Calculations on a slab cut parallel to the (100) plane of As2BaIrRu (about 8 Å thick, with Rh for the outermost Ru) with r²SCAN yield a work function φ of 4.01 eV.
With LDA, we obtain for a slab cut parallel to the (10-10) plane of InPdTi (about 8 Å thick, with Ga for the outermost In) a mean density of states in a window of roughly ±0.2 eV centred on EF of 0.981 states/eV per atom.
Calculations on the (001) surface of C2Fe5 [C2/c] (4.9 Å film) with HSE06 (remark: doubtful) yield a work function φ of 4.12 eV.
With vdW-DF-cx, we obtain for neutral boron at an interstitial site in N3NbTa2 [P63/mmc] (48-atom cell) a mean density of states in a window of roughly ±0.4 eV centred on EF of 0.303 states/eV per atom.